HSE06 at r2SCAN's lattice run on silicon, nearest-neighbor Sn_Si–C_Si pair, charge 0, C3v symmetry, local vibrational mode: the 2nd highest of 2 finished: ω_harm (64-site cell, 1 k-point) = 579 1/cm
r2SCAN run on low-density amorphous InGaZnO4 (5.53 g/cm³), Zn atom (bonded to 4 O; 3.51 Å from the defect) at an O vacancy (charge +2; the missing O was bonded to 3 In and 1 Zn; nearest metals In at 2.2 Å, In at 2.4 Å, In at 2.8 Å, In at 3.3 Å and Zn at 3.5 Å) (remark: not checked against measurements; a learned potential made the glass; includes a lasting rearrangement of the glass; without the cell's charged background, about 0.2 eV higher per unit of positive charge; with the core hole its sign may differ) finished: Zn 1s XPS binding energy shift (initial-state approximation) referenced to the mean of all Zn sites in the defect-free film = 0.62 eV, Zn 1s BE shift (initial state only, same atom, defective minus pristine) = 0.09 eV
r2SCAN+rVV10 run on amorphous SiO2 with 4.1×10¹⁴ OH/cm², reaction O-SiH2(NEt2)* → O-SiH2(NHEt)* + CH2=CH2 (alkene elimination; following O-H* + SiH2(NEt2)2 → O-SiH2(NEt2)* + HNEt2; the grafted Si is bonded to one O of the surface), cell cross-section 1.45 nm² parallel to the surface (remark: one patch of a glass that a learned potential made) finished: d(O–H) at the TS (bond formed) = 1.25 Å, d(N–H) at the TS (bond formed) = 1.02 Å, R(N-C) in the transition-state geometry, bond broken = 2.12 Å, R(C-H) in the transition-state geometry, bond broken = 1.35 Å, R(O-H) in the transition-state geometry, bond broken = 1.91 Å, lower bound on the imaginary vibrational wavenumber of the transition state = 996 1/cm
LC-ωPBE-D3(BJ)/SMD//B3LYP-D4 with no outer waters and a literature proton hydration energy run on the aqueous equilibrium [Si(C2HO4)(OH)3(H2O)] ⇌ [Si(C2O4)(OH)3]⁻ + H2O + H⁺, ligand, in any protonation state: oxalate (remark: the same calculation in ωB97M-V/SMD missed its lab check; the method's mean absolute error on like measurements is 4.1 log units) finished: acid dissociation exponent at 25 °C = -6.2